DFT results

| Compound | Space group | Case | Theory | Remark | Result | expt. |
|---|---|---|---|---|---|---|
| GaAl3N4 | Pmn21 | - | GGA-PBEsol | - | lattice constant a 3.130 Å; lattice constant b 10.84 Å; lattice constant c 5.040 Å; density 4.015 g/cm³; mean distance to the nearest neighbour 1.896 Å; shortest distance between two atoms 1.882 Å | - |
| PtSn3Se8 | C2/m | - | rev-vdW-DF2 | - | formation energy -0.36 eV per atom | - |
| AlGaO3 | Cm | N_O (next to 3 Ga), 16.7% N doping | mBJ | - | net spin moment of the cell 1 μB; largest spin moment on one atom 0.600 μB | - |
| zirconium titanate | C2 | - | MACE-MPA-0 (machine-learned potential) | - | volume 13.5 Å³ per atom | - |
| Al2CaSi2 (11-20) | P-3m1 | 6.2 Å thin film | LDA | - | work function 4.10 eV | - |
| BaTiO3 | Pm | neutral Ti vacancy, 30-atom cell, from the pure elements | MACE-MPA-0+D3(BJ) (machine-learned potential) | - | formation energy 13.81 eV | - |
| LaIBr | P-6m2 | neutral I vacancy, 24-atom cell | LDA | doubtful | density of states within about 0.4 eV of the Fermi level 0.908 states/eV per atom | - |
| α-tin(II) oxide | - | isolated sheet, 3 layers thick | rev-vdW-DF2 | - | ionization energy 4.54 eV | SnO (P4/nmm): ionisation energy 4.65 eV (film, p-type, measured in air, photoelectron spectroscopy in air) |
| SrSi2 | I41/amd | - | LDA | - | lattice constant a 4.348 Å; lattice constant c 13.66 Å; density 3.698 g/cm³; mean distance to the nearest neighbour 2.583 Å; shortest distance between two atoms 2.306 Å | a = 4.438, c = 13.83 Å (α-ThSi2 type), density 3.51 g/cm³ (α-ThSi2 type, high-pressure high-temperature synthesised form, X-ray diffraction) |
| NiPdGeSi | Pmn21 | - | GGA-PBE | - | formation energy -0.41 eV per atom | - |
| RbC2N3 | - | (100) film, about 9 Å thick | PBE0@PBE | - | ionization energy 7.40 eV | - |
| Ta5Hf3C5 | Cm | - | WC | - | computed band gap 0.00 eV | - |
| hexagonal gallium mononitride | - | - | HSE06@PBE | - | computed smallest direct gap 3.194 eV | band gap 3.3 eV (wurtzite) |
| Pt2ThSi2 | Immm | Fe_Pt, 10% Fe-doped, under -1.2% (100) epitaxial strain | GGA-PBEsol | - | lattice constant a 4.165 Å; lattice constant b 4.223 Å; lattice constant c 9.787 Å; mean distance from the doped site to its 4 nearest neighbours 2.364 Å; change in volume per atom -1.001 % | - |
| Zn6SeTe5 | C2 | - | Stillinger-Weber (force field) | - | shear modulus (Hill average) 23.66 GPa; Young's modulus (Hill average) 62.71 GPa; Poisson's ratio (Hill average) 0.325; longitudinal speed of sound in a polycrystal 4.034 km/s; transverse speed of sound in a polycrystal 2.054 km/s; elastic Debye temperature 227.4 K | - |
| SnAgAu2 | P-6m2 | - | LDA | without LO-TO splitting | highest zone-center phonon 159 cm⁻¹ | - |
| scandium orthoaluminate | R3c | - | rigid-ion Morse (force field) | - | shear modulus (Hill average) 106.2 GPa; Young's modulus (Hill average) 272.9 GPa; elastic constant C11 408.3 GPa; elastic constant C12 170.7 GPa; elastic constant C13 119.5 GPa; elastic constant C33 302.5 GPa | ScAlO3 (perovskite, Pnma): shear modulus 140 GPa (isotropic aggregate value) |
| orthorhombic lanthanum scandium oxide (100) | - | 8.6 Å thin film | GGA-PBEsol | - | mean distance to the nearest neighbour 2.106 Å; distance between the film's outermost nuclei 7.476 Å; shortest distance between two atoms 1.986 Å | - |
| ZnCdO2 (11-20) | R3m | 5.0 Å thin film | GGA-PBEsol | - | ionization energy 5.70 eV | - |
| KH2PO3Te | Cm | Ge_P, 1 out of 4 | SevenNet-l3i5 (machine-learned potential) | - | substitution energy 0.71 eV | - |
| MgHg2S3 | P3m1 | (11-20) surface, 4.1 Å film | LAK | - | electron affinity 3.97 eV | - |
| Al3CuNi2 | Cmmm | Cu_Ni[0], 24-atom cell, chemical potentials of the pure elements | GGA-PBEsol | - | formation energy 0.94 eV | - |
| hexagonal tantalum disilicide (0001) | - | 8.8 Å thin film | GGA-PBE | - | mean distance to the nearest neighbour 2.602 Å; distance between the film's outermost nuclei 6.789 Å; shortest distance between two atoms 2.545 Å | - |
| Al4In4ScY3N12 | P3m1 | S_N (site 4 of 6), 1 out of 12 | GGA-PBEsol | - | lattice constant a 6.460 Å; lattice constant c 7.978 Å; mean distance from the doped site to its 6 nearest neighbours 2.486 Å; change in volume per atom 4.556 % | - |
| In2Cu2STeSe2 | C2 | - | HSE | doubtful: it includes the strain energy of another functional's geometry | energy of mixing from Cu2In2SSe3 and Cu2In2STe3 in the C2 structure 5.330 meV/atom | - |
| CrLiPBr (11-20) | P3m1 | 7.0 Å thin film | HSEsol | - | ionization energy 5.28 eV | - |
| CoPtO2 delafossite | - | Bi_Co, 1 out of 7 | GGA-PBE | - | substitution energy 3.33 eV | - |
| Fe2PtPd | P4/mmm | - | GGA-PBE | without LO-TO splitting | highest zone-center phonon 246 cm⁻¹ | - |
| MnCdSe2 | Cm | Mn_Cd[0], 32-atom simulation cell | r²SCAN | - | mean outward shift of the defect site's first shell of neighbours -0.097 Å; largest shift of a host atom 0.108 Å | - |
| W2NbS5Se | Cm | isolated sheet, 2 layers thick | PBE+D3(BJ) | - | mean distance to the nearest neighbour 2.425 Å; height between the outermost atoms 9.301 Å; mean spacing of the layers 5.991 Å | - |
| GeSi2 | C2/m | (100) surface, 11.8 Å film, hydrogen-capped | MS2 | - | ionization energy 4.92 eV | - |
| InAlSb2 | R3m | Sn substituting for Sb (next to 3 Al and 1 In), 1 in 14 | GGA-PBE | - | lattice constant a 4.533 Å; lattice constant c 22.35 Å; mean distance from the doped site to its 4 nearest neighbours 2.728 Å; change in volume per atom -0.072 % | - |